Calculated properties

Calculations on HfMoO₄ (space group I4₁/amd, #141) with BLYP yield a largest atomic spin magnetic moment of 1.727 μB.
With TASK, we obtain for the (100) surface of InGa₃Al₂As₆ (space group C2, #5) (18.2 Å thick) a calculated band-gap energy of 1.78 eV.